* AgAuN2O6 (P2): GGA-PBEsol (remark: doubtful) m_h* (harmonic average over directions) 1.753 m0